Simulation summary

CuNa₂P (Cmcm, #63) | r²SCAN | G-modulus 23 GPa | elastic modulus (E) 58 GPa
Sb (elemental antimony) (Imma, #74) | r2SCAN+rVV10 | volumetric mass density 6.64 g cm⁻³ | energy above the lowest-energy combination of other phases 5 meV atom⁻¹ | cohesion energy 2.79 eV/atom | total density of states (TDOS) at EF 0.08 per eV per atom [experimental value: Sb (R-3m): cohesive energy 262 kJ/mol (heat of atomization); Sb (α, R-3m): density 6.68 g/cm³]